| compound | space group | method | result | experiment |
|---|---|---|---|---|
| In2Ga3P3S3 | Pmm2 | DFT-HSE06 | calculated band gap E<sub>g</sub> 2.16 eV | - |
| CoSnTi | F-43m, No. 216 | DFT-PBE | calculated band gap E<sub>g</sub> 0.00 eV | - |
| As<sub>3</sub>Hf<sub>2</sub>PS<sub>4</sub> | R3m, No. 160 | r²SCAN+rVV10 | formation energy -1.05 eV atom⁻¹ | - |
| manganese metasilicate | Cc, No. 9 | DFT-r2SCAN | formation energy -2.53 eV atom⁻¹ | MnSiO3 (P-1): formation enthalpy = -315.7 kcal/mol (298 K, crystalline) |